tetragonal Ru6NbTi (space group #123), neutral missing ruthenium atom (next to 4 Nb and 8 Ru), 32-atom supercell, referenced to the pure elements
functional: HSE06
remark: doubtful: it includes the strain energy of another functional's geometry
defect formation enthalpy ΔHf: 2.31 eV

BiSn2Sr2, (110) thin film, slab thickness of about 9 Å, surface indexed in the ordered cell
functional: r2SCAN
density of electronic states g(E) within roughly 0.2 eV on either side of the Fermi level: 0.564 states/eV per atom

Hf2Ti3Ge4 (space group P21/c), (010) surface, 10.3 Å film
functional: r2SCAN
density of electronic states g(E) within roughly 0.2 eV on either side of the Fermi level: 0.683 states/eV per atom

Mg3Y3RhCuZn (space group P3), La substituting for Y, 1 in 9
functional: r2SCAN+SOC
density of electronic states g(E) within roughly 0.4 eV on either side of the Fermi level: 0.735 states/eV per atom

tetragonal Sn2Pt9Co (space group #123)
functional: r2SCAN
remark: not the ground state
density of electronic states g(E) within roughly 0.4 eV on either side of the Fermi level: 0.632 states/eV per atom
spin polarisation of the electronic states near the Fermi level: -23.21 %
highest spin moment of any atom: 2.398 μB

trigonal Ga2InPAs2 (space group #156), neutral native gallium interstitial, simulation box of 36 atoms
functional: HSE06
calculated maximum bandgap in the neighbourhood of the Fermi energy: 0.685 eV
calculated occupied-unoccupied gap: 0.000 eV

cubic VKCl6(110) slab (space group #216), slab thickness = 13.6 Å
functional: r2SCAN
surface energy γ: 0.06 J/m²

trigonal Nb2TiPtS8 (space group #156), neutral missing niobium atom (site 1 of 2), 36-atom supercell, referenced to the pure elements
functional: PET-OMAD-S (machine-learned potential)
remark: doubtful: it includes the strain energy of another functional's geometry
defect formation enthalpy ΔHf: 5.22 eV

ZrIr2Si, (001) film, about 10 Å thick (on the ordered crystal's own axes), with Co for the outermost Ir
functional: MS-PBEl
workfunction: 3.79 eV

tetragonal FeNb4P (space group #124), zirconium-for-niobium substitution, 1-in-16 replacement
functional: r2SCAN
lattice constant a: 6.095 angstrom
length of lattice vector c: 5.131 angstrom
average bond length at the dopant site (15 nearest neighbors): 3.031 angstrom
relative change in mean atomic volume: 1.010 %

MnFePt2Ni4 (space group Pmm2)
functional: PBEsol
density of electronic states g(E) within roughly 0.4 eV on either side of the Fermi level: 0.795 states/eV per atom
spin polarisation of the electronic states near the Fermi level: -15.35 %
highest spin moment of any atom: 3.459 μB

RbLiPdF6 (space group P312), neutral F vacancy, 27-atom cell
functional: HSE06
mean outward relaxation of the nearest neighbours around the defect: 0.170 angstrom
maximum host-atom displacement Δr_max: 0.342 angstrom

tetragonal CdYb2S4 (space group #141), neutral missing sulfur atom, simulation box of 28 atoms
functional: PBEsol
remark: doubtful: the average over energy may be far from the value at the Fermi level itself, and can even change the other way
density of electronic states g(E) within roughly 0.4 eV on either side of the Fermi level: 3.981 states/eV per atom

ZrIr2 (space group I41/amd), Ta substituting for Zr, 1 in 8
functional: r2SCAN
substitution energy: 0.33 eV

hexagonal IrBa3C3N3 (space group #176)
functional: LDA
calculated lowest direct bandgap: 1.359 eV

orthorhombic Cd4SiGeSe8 (space group #38)
functional: GAM
median optical excitation energy: 4.834 eV

tetragonal Fe4ScAs2(001) slab (space group #136), slab thickness = 9.3 Å
functional: PBEsol+DMFT
maximum dynamically screened moment of a d shell in the paramagnetic state: 2.104 μB
largest instantaneous d-electron local moment: 2.483 μB

tetragonal Ga4Cu3La (space group #123), neutral hydrogen interstitial, simulation box of 32 atoms
functional: PBEsol
density of electronic states g(E) within roughly 0.4 eV on either side of the Fermi level: 0.420 states/eV per atom

orthorhombic Pd5Mo(010) slab (space group #65), slab thickness = 11.6 Å
functional: r2SCAN
density of electronic states g(E) within roughly 0.2 eV on either side of the Fermi level: 0.850 states/eV per atom

trigonal MoVC(11-20) slab (space group #156), slab thickness = 7.4 Å
functional: HSEsol
remark: doubtful: it includes the strain energy of another functional's geometry
surface energy γ: 3.89 J/m²

NiAuSn4 (space group P4/mmm), neutral Sn-on-Au antisite, 24-atom cell
functional: r2SCAN
density of electronic states g(E) within roughly 0.4 eV on either side of the Fermi level: 0.454 states/eV per atom

orthorhombic AlRu3Sc2(100) slab (space group #65), slab thickness = 6.5 Å
functional: HSE06
workfunction: 4.31 eV

tetragonal V3Ti(100) slab (space group #129), slab thickness = 7.5 Å
functional: HSE06
workfunction: 3.43 eV

cubic IrMnMoSi (space group #216)
functional: PBEsol
density of electronic states g(E) within roughly 0.2 eV on either side of the Fermi level: 0.316 states/eV per atom
average vF: 3.543 10⁵ m/s
spin polarisation of the electronic states near the Fermi level: 29.10 %
G_VRH: 114.3 GPa
polycrystalline Young's modulus (Hill): 300.1 GPa
elastic tensor component C11: 393.0 GPa